DFT results

Crystal & Space group & System & Method & Remark & Absolute Seebeck coefficient S(T = 600 K) at doping level N = 1e+18 cm⁻³ [μV K⁻¹] & Absolute Seebeck coefficient S(T = 600 K) at doping level N = 1e+19 cm⁻³ [μV K⁻¹] & Absolute Seebeck coefficient S(T = 600 K) at doping level N = 1e+20 cm⁻³ [μV K⁻¹] & Absolute Seebeck coefficient S(T = 600 K) at doping level N = 1e+21 cm⁻³ [μV K⁻¹] \\
\hline
La₂SnO₅ (lanthanum tin oxide) & Pnma & holes & HSE06 + spin-orbit coupling & The holes are so heavy that they may hop rather than move in bands, which the calculation assumes & 806 & 607 & 409 & 211 \\
Sn2GeF8 & C2/m & electrons & HSE06 + spin-orbit coupling & - & -720 & -522 & -326 & -141 \\
Ta₂PdSe₆ (tantalum palladium selenide) & C2/m & holes & HSE06 + spin-orbit coupling & - & -12 & -11 & -7 & 5 \\
CaIr₂P₂ (calcium iridium phosphide) & P3₂21 & electrons & r2SCAN + spin-orbit coupling & The undoped crystal's own electrons and holes change the coefficient by 10 μV/K or more up to 10¹⁸ per cm³ at 300 K, up to 10¹⁹ at 600 K and up to 10²⁰ at 900 K, and the second set's often at heavier doping and lower temperature too. Those values hang on the gap, and on giving electrons and holes the same relaxation time. r2SCAN usually makes a gap too narrow. HSE06 gives these bands a gap of 0.57 eV & -72 & -209 & -300 & -134 \\
Nb(S2)(P2S6) & Cmce & holes & r2SCAN + spin-orbit coupling & The undoped crystal's own electrons and holes change the coefficient by 10 μV/K or more up to 10¹⁸ per cm³ at 900 K, and the second set's often at heavier doping and lower temperature too. Those values hang on the gap, and on giving electrons and holes the same relaxation time. r2SCAN usually makes a gap too narrow. HSE06 gives these bands a gap of 2.25 eV; The holes are so heavy that they may hop rather than move in bands, which the calculation assumes & 710 & 512 & 311 & 89 \\
Rh2WO6 & P42/mnm & electrons & r2SCAN + spin-orbit coupling & The undoped crystal's own electrons and holes change the coefficient by 10 μV/K or more up to 10¹⁹ per cm³ at 300 K, up to 10²⁰ at 600 K and up to 10²⁰ at 900 K, and the second set's often at heavier doping and lower temperature too. Those values hang on the gap, and on giving electrons and holes the same relaxation time. r2SCAN usually makes a gap too narrow. HSE06 gives these bands a gap of 1.21 eV & -40 & -44 & -81 & -98 \\
MgGa₄O₇ (magnesium gallium oxide) & C2/c & holes & HSE06 + spin-orbit coupling & - & 752 & 554 & 357 & 174 \\
FOY & Pnma & holes & r2SCAN + spin-orbit coupling & - & 835 & 637 & 440 & 249 \\